{"compound": "amorphous indium gallium oxide with an atomic In:Ga ratio of 1:5", "system": "O atom (bonded to 1 In and 2 Ga; 2.72 Å from the defect) at interstitial H (charge -1; as H on metal; nearest metals Ga at 1.5 Å, Ga at 2.2 Å, Ga at 2.6 Å, Ga at 3.2 Å and Ga at 3.3 Å)", "method": "LAK on r2SCAN geometries", "remark": "such values missed their lab check; a learned potential made the glass; usually not the lowest form at this charge", "¹⁷O quadrupole coupling constant (C_Q) [MHz]": 5.83}
{"compound": "elementary step PF3* → PF2* + F* at the Co/Si-terminated (110) surface of CoSi2", "method": "rev-vdW-DF2", "remark": "not checked against measurements", "reaction energy E_rxn, non-interacting separate adsorbates [eV]": 0.03}
{"compound": "SnO2(110) (rutile, P4_2/mnm, clean surface)", "system": "etch step ClF3(g) → ClF2 (on 1 O) + F (on 1 Sn) (ClF3 breaking its Cl-F bond), 1.29 nm² cell", "method": "r2SCAN+rVV10", "remark": "not checked against measurements; no saddle was found; sensitive to the slab's thickness; the barrier from the intact adsorbed state is unknown", "activation energy relative to the start of the reaction path [eV]": 0.00}
{"compound": "Al2O3(0001) (α phase, bare surface)", "system": "band of the antisymmetric Si-C stretch of CH3 bonded to Si (mixed with the rock of CH3 bonded to Si; the lower in wavenumber of 2 such; one mode per cell) at the reacting site after the step SiMe2(NMe2)2 → SiMe2(NMe2)* + NMe2*, 1.4 nm² cell", "method": "PBEsol", "remark": "not checked against measurements; other bonds also changed, which the equation doesn't show; the product may have lower forms; rough, from few k-points", "IR intensity per cell summed over both in-plane directions [km/mol]": 4.8}